Simulation summary

crystal; space group; experiment; method; remark; result
TiTeO5; P2_1/c; -; HSE06; -; "calculated least direct gap 3.79 eV; calculated band gap with spin-orbit coupling 3.65 eV"
PrErO3; Pnma; -; HSE06; 4f levels left out; "calculated least direct gap 6.31 eV; calculated band gap with spin-orbit coupling 6.27 eV"
RbMgSb; P4/nmm; -; HSE06; -; "calculated least direct gap 1.69 eV; calculated band gap with spin-orbit coupling 1.42 eV"
Cs3Bi2Ta3O12; R-3m; -; r2SCAN; -; calculated least direct gap 3.44 eV
Ba2Sr2Zr3O8Se2; I4/mmm; -; HSE06; -; "calculated least direct gap 2.83 eV; calculated band gap with spin-orbit coupling 2.67 eV"
ordered In0.5Ga0.5Te; P-3m1; -; HSE06; -; "calculated least direct gap 1.01 eV; calculated band gap with spin-orbit coupling 0.75 eV"
K8Tl3Ta2O6F9; I4mm; -; HSE06; -; calculated least direct gap 4.03 eV
Ba5Sc2Sn2O11F2; I4/mmm; -; HSE06; -; calculated least direct gap 3.59 eV
Li2CuSb; F-43m; -; HSE06; -; "calculated least direct gap 1.79 eV; density 5.24 g/cm³"
Rb4NaVWO4F8; Cm; -; HSE06; -; "calculated least direct gap 4.68 eV; calculated band gap with spin-orbit coupling 4.60 eV"
InGaTeO6; P321; -; HSE06; -; "calculated least direct gap 3.55 eV; calculated band gap with spin-orbit coupling 3.55 eV"
KMgP; P4/nmm; -; HSE06; -; calculated least direct gap 2.54 eV
ZnSBr2; C2; -; HSE06; -; calculated least direct gap 3.74 eV
Y2AlN3; Pnma; -; HSE06; -; "calculated least direct gap 2.23 eV; calculated band gap with spin-orbit coupling 2.12 eV"
Sr2(SO4)2·H2O; P3121; -; HSE06; -; calculated least direct gap 7.50 eV
Si; Pbam; Si (diamond, Fd-3m): smallest direct gap = 3.45 eV (single crystal, onset of direct transitions); r2SCAN+rVV10; -; calculated least direct gap 1.01 eV